Crystal & Symmetry & Case & Functional & Remark & Result \\
\hline
ordered BaZr$_{0.5}$Ti$_{0.5}$Se$_{3}$ & No. 25 & 6 GPa & AM05 & - & V/N 24.8 A^3/atom \\
CsRbFCl & P4/mmm & - & PET-MAD-S 1.6 (machine-learned potential) & - & incompressibility 18 GPa \\
WReTe$_{4}$ (tungsten rhenium telluride) & No. 187 & 3 GPa & r2SCAN+rVV10 & - & a 3.562 Å; lattice parameter c 13.34 Å; density 9.975 g cm⁻³; average nearest-neighbor distance ⟨d$_{NN}$⟩ 2.694 Å; shortest Te–neighbor distance in the first coordination shell 2.665 Å; longest center-to-vertex distance in the Te coordination polyhedron 2.722 Å \\
SiO2 & P6222 & +2.4% biaxial strain in the (10-10) plane, other dimensions held & rigid-ion Morse (force field) & - & E(ε) − E(0) 15.07 meV per atom; average in-plane stress (tensile positive) 6.952 GPa \\
TiSiC$_{2}$ & No. 160 & - & SevenNet-l3i5 (machine-learned potential) & - & V/N 12.0 A^3/atom \\
MoReS$_{3}$Se & No. 156 & +3.6% (0001) biaxial strain & GGA-PBE & doubtful & density of states within about 0.4 eV of the Fermi energy 0.468 states/eV per atom; spin polarization ratio near the Fermi energy 17.37 % \\
GeSiN2O & P21 & +1.5% biaxial strain in the (100) plane & revPBE+D3(BJ)-ATM & - & hole effective mass (harmonic mean over directions) 2.014 m_e; E(ε) − E(0) 3.706 meV per atom; average in-plane stress (tensile positive) 3.106 GPa \\
TaW & Cmmm & +3% uniaxial strain along [010] & GGA-PBEsol & - & density of states within about 0.2 eV of the Fermi energy 0.723 states/eV per atom; Fermi-surface average of v$_{F}$ 6.609 10⁵ m/s \\
FeSe (iron selenide) & No. 194 & ferromagnetically ordered & MS2 & - & density of states within about 0.4 eV of the Fermi energy 0.655 states/eV per atom; spin polarization ratio near the Fermi energy 41.19 %; maximum site-projected spin moment 0.410 μB \\
Si$_{2}$CGe & No. 6 & uniaxial [001] strain of +1.6% & GGA-PBEsol & - & longest center-to-vertex distance in the Si coordination polyhedron 2.389 Å \\
GeSi2O6 & C222 & +0.75% biaxial strain in the (001) plane & PBE+D3(BJ) & - & V/N 14.8 A^3/atom \\
GaAl$_{2}$AsSb$_{2}$ & No. 44 & - & GGA-PBEsol & - & V/N 26.9 A^3/atom \\